First-principles data

r2SCAN predicts that Cd1 Mn3 O8 Te1 [Fdd2] has a net magnetic moment μ of 0.00 Bohr magnetons per atom.

r2SCAN+rVV10 gives I3 N3 U2 [Pm] a net magnetic moment μ of 0.03 Bohr magnetons per atom.

HSEsol predicts that tetragonal strontium nickel tungstate (-1% uniaxial strain along [001]) has a net magnetic moment μ of 0.20 Bohr magnetons per atom.

TM gives Br1 Dy1 I1 [P2₁/m] (on the lattice of LaIBr) a net magnetic moment μ of 1.44 Bohr magnetons per atom.

WC gives Ba1 Fe1 H1 O2 [P4/mmm] a net magnetic moment μ of 0.60 Bohr magnetons per atom.

r2SCAN gives Ca2 Ir1 O6 Zn1 [R3] a net magnetic moment μ of 0.30 Bohr magnetons per atom.

AM05+SOC gives Co3 Ge1 Mn2 [P-3m1] a net magnetic moment μ of 1.50 Bohr magnetons per atom.

WC predicts that Ba1 Ce1 Fe1 O6 Sr1 [F-43m] has a net magnetic moment μ of 0.20 Bohr magnetons per atom.

HSE06 predicts that Mo2MnS2Se4 [P3m1] (remark: not the ground state) has a net magnetic moment μ of 0.33 Bohr magnetons per atom.

MS-PBEl predicts that O1 Ti1 Y3 [Pm-3m] (on the lattice of Y3ZrO) has a net magnetic moment μ of 0.59 Bohr magnetons per atom.

PBEsol predicts that Cr1 N6 V1 Zr4 [C2/m] has a net magnetic moment μ of 0.06 Bohr magnetons per atom.

HSE06 gives Al1 Co4 Pt4 [I4/mmm] a net magnetic moment μ of 1.03 Bohr magnetons per atom.

SOGGA predicts that Mn1 Pt7 Si2 [I4/mmm] (-1% uniaxial strain along [001]) has a net magnetic moment μ of 0.42 Bohr magnetons per atom.

SOGGA11 predicts that PdFe2Te4 [C2/m] (spins up-up-down-down) has a net magnetic moment μ of 0.00 Bohr magnetons per atom.

HSE06 predicts that manganese metagermanate (MnGeO₃) [C2/c] (spins ferromagnetic) has a net magnetic moment μ of 1.00 Bohr magnetons per atom.

PBEsol predicts that C2 Ga1 Mn4 Zn1 [P-6m2] has a net magnetic moment μ of 0.91 Bohr magnetons per atom.

rev-vdW-DF2 gives Hf1 S8 Sn1 V2 [P2/m] (spins alternating (001) planes) a net magnetic moment μ of 0.01 Bohr magnetons per atom.

PBEsol+SOC gives CoAg [P4/nmm] (on the lattice of CoPt) a net magnetic moment μ of 0.78 Bohr magnetons per atom.

M06-SX predicts that oxygen (O) [P4₂/mnm] (at 4 GPa) has a net magnetic moment μ of 1.00 Bohr magnetons per atom.

EV93 gives MnNi2Al [P4/mmm] a net magnetic moment μ of 1.08 Bohr magnetons per atom.

r2SCAN gives Cd4 Mn1 Pd5 [P4/mmm] (remark: not the ground state) a net magnetic moment μ of 0.45 Bohr magnetons per atom.

HSE06 gives Hf2 O8 Ta1 Ti1 [C2/m] a net magnetic moment μ of 0.08 Bohr magnetons per atom.

PBEsol predicts that Ag1 Ba1 Cr1 Na1 O8 V2 [P3m1] has a net magnetic moment μ of 0.14 Bohr magnetons per atom.

vdW-DF-cx predicts that Fe1 Pd1 Pt2 [Pmmm] (on the lattice of FePt2Ni) has a net magnetic moment μ of 0.89 Bohr magnetons per atom.